First-principles data

1. VTiRh6 in P4/mmm: optB86b-vdW DOS near EF (about ±0.2 eV) 0.686 states/eV per atom
2. Ti3ZrRu4 in Pmmm, on the lattice of Ti3NbRu4: r²SCAN+SOC DOS near EF (about ±0.2 eV) 0.253 states/eV per atom
3. MgAl3 in I4/mmm, on the lattice of VAl3: PBEsol DOS near EF (about ±0.2 eV) 0.343 states/eV per atom, ⟨vF⟩ 12.71 10⁵ m/s
4. TiAg2In in Fm-3m, no. 225: r²SCAN-L DOS near EF (about ±0.2 eV) 0.608 states/eV per atom, ⟨vF⟩ 3.655 10⁵ m/s
5. Cd4LaY in F-43m, no. 216, keeping the Mg4LaY lattice: WC DOS near EF (about ±0.2 eV) 0.935 states/eV per atom
6. BaCaCuAl in R3m: PBEsol DOS near EF (about ±0.2 eV) 0.847 states/eV per atom, ⟨vF⟩ 3.101 10⁵ m/s, shear modulus (VRH average) 7.63 GPa, E_Hill 20.22 GPa, C11 38.87 GPa, C12 15.11 GPa
7. Ag2CuSiTe4 in I-42m, no. 121, +1% uniaxial strain parallel to [001]: r²SCAN+SOC DOS near EF (about ±0.2 eV) 0.451 states/eV per atom, energy relative to the unstrained structure 0.260 meV/atom, tension-positive uniaxial stress 0.324 GPa
8. Sc2InSe in R-3m, no. 166: HSE06 DOS near EF (about ±0.2 eV) 0.428 states/eV per atom, ⟨vF⟩ 5.110 10⁵ m/s